{"formula": "RhAl", "sg": "Pm-3m", "case": "interstitial B, most stable site, B next to 2 Rh and 4 Al, B taken from α-rhombohedral B", "xc": "RPBE on rescaled r2SCAN geometries", "remark": "not checked against measurements", "solution energy E_sol excluding zero-point energy [eV]": 3.58}